Computed values

Within harmonic transition-state theory on rev-vdW-DF2, Si3H8(a) → SiH3SiH2SiH2(a) + H(a) on Si-terminated t-MoSi2(112) predosed to a coverage of 14.5 F atoms/nm² (simulation cell of 1.24 nm² in the surface plane) (remark: this method missed its lab check on clean surfaces' barriers; the surface itself rearranges; the layer rearranges into a lower form than its reference; the layer has a lower arrangement that the search missed; the barrier may be far too high, as the path may not begin at the reactant's lowest pose; counts from the reactant's rearranged layer; the top may be too high, as its layer is in a higher form than the reactant's; may include a further rebuilding of the surface) is found to have a log10 kf(200 °C) in s⁻¹ of -5.7, a log10 kf(300 °C) in s⁻¹ of -2.7 and a log10 kf(400 °C) in s⁻¹ of -0.5.
A Ti–Mg defect pair (TiSi–MgSi) in 4H-SiC (4H polytype, charge -1, spin 1/2, on the quasi-cubic site of Si and the quasi-cubic site of Si, about C1 symmetry, nucleus: Ti with 4 C at 1.92 to 2.03 Å, part of the defect, 4.97 Å from the atom with the most spin) was studied in DD-PBE0 on HSE06 geometries (remark: transition-metal guests' couplings missed their lab check; the orbital term is left out, and may be large), where its dipolar hyperfine constant T for ⁴⁷Ti (A∥ = a_iso + 2T) equals 0.57 MHz.
Within PBEsol on rescaled r²SCAN geometries, a free-standing 0.68 nm thick (11-20) film of Ru (P63/mmc) (5 atomic layers, with 5 Cl atoms/nm² adsorbed in an ordered layer on the top face, 300 K, current along [0001]) (remark: not checked against measurements; functionals differ widely on its moments) is found to have a conductance per unit width in the ballistic limit (Fermi energy shifted by -0.2 eV) of 8.11 G₀/nm, a conductance per unit width in the ballistic limit (Fermi energy shifted by -0.1 eV) of 8.89 G₀/nm, a conductance per unit width in the ballistic limit (Fermi energy shifted by +0.1 eV) of 9.07 G₀/nm and a conductance per unit width in the ballistic limit (Fermi energy shifted by +0.2 eV) of 10.0 G₀/nm.
Within r2SCAN, B bound to the Al vacancy in AuAl2 (Fm-3m, cubic) (7 Al and 1 Au around B, one Au hop giving V_Au + Au_Al, vacancy E_f included, B uptake from B2H6 with H2 evolution, removed Al relative to its elemental phase) (remark: not checked against measurements) is found to have a solution energy E_sol excluding zero-point energy of 2.61 eV and an E_sol (with ZPE) of 2.23 eV.
A Si atom (bonded to 4 C at 1.79 to 1.90 Å; bonded to the added C; 5.8 Å into the 4H-SiC from the interface at the Si face (0001) of 4H-SiC) at interstitial C (charge 0; spin moment 2 μB; 6.8 Å into the 4H-SiC from the interface at the Si face (0001) of 4H-SiC) in a stack of SiO2 on the (0001) and (000-1) surfaces of 4H-SiC was studied in PBEsol ΔSCF on HSE06 geometries (remark: atoms' shifts narrowly missed their lab check; one small model of the interface; the mean of any spin-split line; the frozen core made Si's shifts 12% too large in test molecules), where its defect-induced shift in the Si 2p binding energy of the same atom equals -0.23 eV.
Within HSE06 on r²SCAN geometries, a Ga atom (bonded to 4 O; 3.39 Å from the defect) at an O vacancy (charge +2; the missing O was bonded to 3 In and 1 Ga; nearest metals In at 2.1 Å, Ga at 2.2 Å, In at 2.3 Å, In at 2.6 Å and Ga at 3.4 Å) in amorphous indium-gallium oxide (1:1 In:Ga) (remark: such values missed their lab check; a learned potential made the glass; the sign means little, as η is near 1) is found to have a nuclear quadrupole coupling constant C_Q of ⁷¹Ga of 21.2 MHz.
Within HSE06 ΔSCF on r²SCAN+rVV10 geometries, a surface O atom (bonded to 2 H and Ta; donating an H bond to Br; 2.0 Å below the adsorbate-free surface's top heavy atom) beside reacted HBr (split into Br (on Ta) and H (on O)) on amorphous Ta2O5 with 4.7 OH groups/nm² (surface concentration Γ = 0.79 nm⁻²) (remark: its lab check passed, but had no case like this; one small patch, and a learned potential made the glass; the surface is metastable, as it has a lower form; other products may be lower) is found to have an O 1s core ionization energy (relative to the vacuum level of the surface with no adsorbate, calibrated using one experimental peak) of 538.69 eV and an O 1s relative binding energy (substrate line set to zero) of 3.38 eV.
A Ti–C defect pair (TiHf–CO) in HfO2 (Pca2_1, orthorhombic) (charge +1, spin 1/2, on the O site with 3 Hf at a mean 2.10 Å, about C1 symmetry, nucleus: O with 3 Hf at 2.04 to 2.12 Å, 2.64 Å from the atom with the most spin) was studied in HSE06 (remark: this charge is never the stable one; the electron may be partly the host's own), where its ¹⁷O Fermi contact term equals -11.6 MHz, its electron–nuclear dipolar coupling constant T for ¹⁷O (A∥ = A_iso + 2T) equals -3.97 MHz, its nuclear quadrupole coupling constant of ¹⁷O equals 1.93 MHz, its nuclear quadrupole coupling asymmetry η equals 0.31, its net spin within the atom's Voronoi cell equals 0.026 electrons and its spin-up minus spin-down s occupation in the atom's PAW sphere equals 0.001 electrons.
Within optB88-vdW//rev-vdW-DF2, the reaction Si3H8* → SiH3SiH2* + SiH3* on Ni-terminated δ-Ni2Si(100) (axes b < a < c) precovered with 13.4 Si per nm² (simulation cell of 1.05 nm² in the surface plane) (remark: not checked against measurements; the surface itself rearranges) is found to have a surface reaction energy ΔE, each adsorbate in its own cell of -1.38 eV.
Within rev-vdW-DF2, B absorbed interstitially just under the Sc-terminated ScSi(010) surface (axes c < a < b, 1.7 B atoms/nm², most stable site 2.15–4.3 Å below the surface) is found to have a lowest of three vibrational eigenfrequencies with only the B atom free to move of 434 cm^-1, a B vib. freq. (fixed host, 2nd highest of 3 modes) of 546 cm^-1 and a B local vibrational mode (LVM) frequency, highest of three, host frozen of 553 cm^-1.
Within PBEsol, diffusion of the pair of substitutional P and a vacancy on Ru sites along the Σ9 (221)[1-10] symmetric tilt grain boundary in CsCl-type RuAl (remark: not checked against measurements; the defect's lowest form includes an antisite, and might come apart; a path might leave an antisite behind) is found to have an energy barrier to migration along [1-10] of 2.27 eV, an energy barrier to migration along [11-4] of 3.06 eV, a migration barrier along the easiest direction, referenced to bulk of -0.22 eV and a migration barrier in the easiest direction minus the bulk's, plus the segregation energy of -2.95 eV.
AlSb (F-43m) with Si replacing 3.12% of the Sb atoms (5.4×10²⁰ cm⁻³) (without spin-orbit coupling, r2SCAN+rVV10 cell size and shape kept as before doping, periodically spaced neutral dopants) was studied in r2SCAN (remark: the same calculation in HSE06 missed its lab check), where its calculated carrier-induced bandgap shift at matched hole density (undoped host, uniform neutralising background) equals 0.017 eV, its hole optical effective mass (undoped host, same hole concentration, jellium background) equals 0.419 m_0 and its unscreened plasma energy Ep of the host crystal with the same hole density compensated by jellium instead of dopant ions equals 1.33 eV.